First-principles data

Li2YLuS4 (I-4m2, No. 119)
functional: HSE06
remark: doubtful: it includes the strain energy of another functional's geometry
mixing enthalpy with respect to I41/amd LiLuS2 and I41/amd LiYS2: 1.309 meV per atom